CuNaH₂S₂ in C2, monoclinic was studied in GGA-PBEsol, where its lowest optical phonon at the zone centre (negative if imaginary) equals 76.07 cm⁻¹ and its mean electronic relative permittivity equals 3.686.
Within MACE-MPA-0 (machine-learned potential), ordered In₀.₅Ga₀.₅P in P3m1, trigonal (under biaxial strain of +1.6% in the (0001) plane, other dimensions fixed) is found to have a lowest optical phonon at the zone centre (negative if imaginary) of 69.24 cm⁻¹.
PtW in P4/mmm, tetragonal was studied in GGA-PBE, where its lowest optical phonon at the zone centre (negative if imaginary) equals 104.3 cm⁻¹.
ordered InSb₀.₄As₀.₆ in C2, monoclinic was studied in PET-OMat-S+D3(BJ) (machine-learned potential), where its lowest optical phonon at the zone centre (negative if imaginary) equals 49.13 cm⁻¹.